Simulation summary

p(2×1)-O/Mo(110) (0.5 ML, threefold hollow), surface Mo atom (bonded to 2 O and 10 Mo, and to N of the adsorbate; 0.9 Å below the adsorbate-free surface's top heavy atom) beside adsorbed atomic N, coverage 0.89 per nm² by r²SCAN ΔSCF on r²SCAN+rVV10 geometries => binding energy of the Mo 3d5/2 photoemission line (zero at the Fermi level, calibrated using one measured line) 228.58 eV, molybdenum 3d5/2 core-electron binding energy shift (ΔCEBE) from the same level in the substrate 0.68 eV, initial-state contribution to the substrate-referenced molybdenum 3d5/2 binding-energy shift 0.79 eV, final-state term of ΔE$_{B}$(Mo 3d5/2) relative to the substrate peak -0.11 eV